Calculated properties

Within DFT-PBEsol, AlBN2 in R3m (-2% (0001) biaxial strain) (remark: doubtful) is found to have a hole effective mass (harmonic mean over directions) of 0.733 m_0.
Ba2ZrSnO6 in P4/mmm (-1.2% biaxial strain in the (001) plane) was studied in DFT-PBE (remark: doubtful), where its hole effective mass (harmonic mean over directions) equals 1.406 m_0 and its E_strain equals 4.171 meV atom⁻¹.
HfZrSnSiO8 in Pmmm was studied in mBJ, where its hole effective mass (harmonic mean over directions) equals 2.963 m_0.
Zn3PbTe4 in P63mc was studied in DFT-PBE, where its hole effective mass (harmonic mean over directions) equals 0.555 m_0.
Within GLLB-SC, Sr2BN2I in R-3m (remark: doubtful) is found to have a hole effective mass (harmonic mean over directions) of 3.122 m_0.
Measurements on unstrained TiO2 (anatase, I41/amd) find a hole mass of 0.8 m_e. Within DFT (LDA), rutile (titania) (+1.5% (001) biaxial strain) is found to have a hole effective mass (harmonic mean over directions) of 5.545 m_0, an E_strain of 5.159 meV atom⁻¹ and a mean biaxial stress (tension positive) of 5.711 GPa.
SrLa4HgSe8 in I-4 was studied in PBE+D3(BJ) (remark: doubtful), where its hole effective mass (harmonic mean over directions) equals 0.380 m_0.
Within LAK, Pb4SnS3Se2 in I4mm is found to have a hole effective mass (harmonic mean over directions) of 0.178 m_0.